Calculated properties

formula, symmetry, case, functional, remark, result
diamond-cubic Ge, Fd-3m, "interstitial Au, charge state +1", HSE06 hybrid DFT, "rough, as an atom is too loosely held to be harmonic", stretching force constant between Au and Ge (the 6 nearest Ge) 4.8 eV/Å²
zinc-blende Ge0.5Si0.5, -, "substitutional Au impurity at the Si site, modeled as ordered, charge state q = -1", HSE06 hybrid DFT, "rough, as its electronic state depends on the k-points; the force constants are rough", stretching force constant between Au and Ge (the 4 nearest Ge) 6.7 eV/Å²